First-principles data

Task: estimate the GW (G0W0@r²SCAN) result for Ga3InBP5 in R3m.
Answer: calculated smallest direct gap 0.922 eV

Q: What does AM05 give for ZnNiAs in P4/nmm?
A: The N(E) within ~0.2 eV of E_F is 0.457 states/eV per atom.